According to r2SCAN, BaCd on amorphous HfO2 (remark: a learned potential made the glass; this method failed a lab check: effective work function on HfO₂) has a metal gate effective work function of 3.18 eV.
According to r²SCAN+rVV10, Fdd2 Au2O3(110) on Fd-3m C(100) has a work of separation of 3.78 J/m2, a shortest distance across the interface of 1.31 Å and an interface dipole Δ of 1.87 eV.